Calculated properties

According to v2-sregTM, 4H hexagonal elemental silver has a mean density of states in a window of roughly ±0.4 eV centred on EF of 0.262 states/eV per atom.
At the mBEEF level, a neutral Fe vacancy in Hf2Fe3Sn (space group P63/mmc) (36-atom cell) shows a mean density of states in a window of roughly ±0.4 eV centred on EF of 0.661 states/eV per atom, a spin polarization P close to the Fermi level of -24.27 % and a largest local magnetic moment (spin contribution) of 2.486 μB.
At the DFT (r2SCAN) level, ZrTi3N2 (space group Amm2) shows a mean density of states in a window of roughly ±0.4 eV centred on EF of 0.488 states/eV per atom.
At the hybrid DFT (HSE06) level, a neutral B vacancy (site 2 of 3) in Ta3W3B4 (space group C2) (30-atom cell) shows a mean density of states in a window of roughly ±0.4 eV centred on EF of 0.234 states/eV per atom.
At the DFT (r2SCAN) level, CaPtAuAl2 (space group P4/nmm) shows a mean density of states in a window of roughly ±0.4 eV centred on EF of 0.478 states/eV per atom.
At the DFT (r2SCAN) level, a neutral Cu monovacancy (site 4 of 4) in Pt2NiCu5 (space group Pmmm, #47) (periodic cell with 32 atoms) shows a mean density of states in a window of roughly ±0.4 eV centred on EF of 0.840 states/eV per atom.
According to DFT (LDA), HfMoN (space group P3m1) has a mean density of states in a window of roughly ±0.4 eV centred on EF of 0.360 states/eV per atom.
According to r²SCAN+D3(BJ), Te substituting for Se (site 2 of 2) in W3ReS4Se4 (space group Pmm2) (1 in 8) has a mean density of states in a window of roughly ±0.4 eV centred on EF of 0.183 states/eV per atom, a spin polarization P close to the Fermi level of 10.46 %, a total magnetization of the cell of 0.922 μB and a largest local magnetic moment (spin contribution) of 0.344 μB.